Computed values

r2SCAN meta-GGA run on Ta2Nb2In [I4/mmm] finished: net magnetization = 0.0 μB/atom
r2SCAN+U run on BaLaMoTcO6 [Pc] finished: net magnetization = 0.0 μB/atom
r2SCAN meta-GGA run on ordered CuGa0.5Al0.5S2 [I-4] finished: net magnetization = 0.0 μB/atom
r2SCAN meta-GGA run on Li6BeO4 [P42/nmc] finished: net magnetization = 0.0 μB/atom
r2SCAN+rVV10 run on (C2H6)(CH4)(HCl)2(PClF2) [P1] finished: net magnetization = 0.0 μB/atom
r2SCAN meta-GGA run on ScZr3N4 [Pm-3m] finished: net magnetization = 0.0 μB/atom
r2SCAN meta-GGA run on W5Mo4Re3C12 [P-6] finished: net magnetization = 0.0 μB/atom
r2SCAN meta-GGA run on ZnNi4O6 [Cmcm] finished: net magnetization = 0.0 μB/atom
r2SCAN+U run on Cu4ZnTa3O12 [R3] finished: net magnetization = 0.0 μB/atom
rev-vdW-DF2 run on K4Sr3Bi(CO3)4SeF3 [Pmm2] finished: net magnetization = 0.0 μB/atom
r2SCAN meta-GGA run on CoAsTe [P213] finished: net magnetization = 0.0 μB/atom
r2SCAN+rVV10 run on Pt(SO4)2 [C2/m] finished: net magnetization = 0.0 μB/atom